Computed values

Crystal  Case  Method  Remark  ¹⁷O quadrupolar coupling constant C_Q [MHz]
a-InGaZnO₄  O atom (bonded to 2 In and 1 Ga at 1.83 to 2.07 Å), defect-free, melt-quenched sample 3  LAK on r2SCAN geometries  such values missed their lab check; a learned potential made the glass  4.78